Calculated properties

| Formula | Space group | Method | Density [g/cm³] | Energy above competing phases [meV/atom] |
|---|---|---|---|---|
| Ba(VO)$_2$(AsO$_4$)$_2$ | Cc | r2SCAN+U | 4.64 | 5 |